Calculated properties

Within RPBE, N diffusion along the Σ3 (111)[1-10] symmetric tilt grain boundary in fcc Cu (remark: the same calculation in r2SCAN missed its lab check) is found to have a migration barrier of the interstitial N (along [1-10]) of 0.95 eV and a migration barrier of the interstitial N (along [11-2]) of 0.95 eV.
Within DFT-PBEsol, nitrogen diffusion along the CSL heterointerface of Rh(111) and β-phase Si3N4(0001) (25:3 coincidence cell, rotation angle 30°, Si3N4 strained by 2% and 2%) (remark: the same calculation in r2SCAN missed its lab check; an idealized interface) is found to have a migration barrier of the interstitial N (along [-101]) of 1.33 eV and a migration barrier of the interstitial N (along [1-21]) of 1.33 eV.